Calculated properties

NaGaGeSe<sub>3</sub>S (space group P1) by HSE06 → formation enthalpy -0.72 eV atom⁻¹
InAl3P2As2 (space group Cm) by HSE06 (remark: doubtful: it includes the strain energy of another functional's geometry) → formation enthalpy -0.59 eV atom⁻¹
Mg<sub>3</sub>ZnS<sub>4</sub> (space group I-42m) by PET-MAD-S 1.6+D3(BJ) (machine-learned potential) → formation enthalpy -1.55 eV atom⁻¹
Sc<sub>6</sub>AlSn (space group P4/mmm) by BEEF-vdW → formation enthalpy -0.32 eV atom⁻¹
RbTaOBr<sub>4</sub> (space group C2) by r2SCAN+D3(BJ) → formation enthalpy -1.93 eV atom⁻¹
CaMgSe<sub>2</sub> (space group R-3m) by HSE06 (remark: doubtful: it includes the strain energy of another functional's geometry) → formation enthalpy -1.79 eV atom⁻¹
MgGa (space group Cmcm) by PBEsol → formation enthalpy -0.15 eV atom⁻¹ [experiment: MgGa (I41/a): formation enthalpy = -26 kJ/mol, or -0.13474 eV/atom (referred to solid Mg and solid Ga)]
NiInGe (space group F-43m) by PBEsol → formation enthalpy -0.16 eV atom⁻¹